| formula | system | method | remark | vertical trap level E$_{T}$ − E$_{V}$(a-HfO$_{2}$) for charge 0 → +1 [eV] | E$_{rel}$ (q: 0 → +1, after the vertical transition) [eV] | mass-weighted structural difference between the equilibrium geometries in charge states +1 and 0 [amu^½ Å] |
|---|---|---|---|---|---|---|
| extra H atom at an interstitial site near the amorphous HfO$_{2}$/amorphous SiO$_{2}$ interface | 0.4 Å from interface 2 in a-SiO$_{2}$, bonded to 1 O for q = +1 and to 1 Si for q = -1 | HSE | one site in one model; a metastable level; the H stays a proton, with its electrons on the stack's own atoms; this method missed its lab check; includes rebonding | 3.17 | 1.92 | 9.6 |
| extra H atom at an interstitial site near the amorphous HfO$_{2}$/amorphous Al$_{2}$O$_{3}$ interface | 0.8 Å from interface 2 in a-Al$_{2}$O$_{3}$, bonded to 1 O for q = +1 and to 2 Hf for q = -1 | HSE | one site in one model; a metastable level; the H stays a proton, with its electrons on the stack's own atoms; a charge may be bound only by the small cell; its depth differs with its charge; this method missed its lab check; includes rebonding | 2.93 | 1.97 | 21.3 |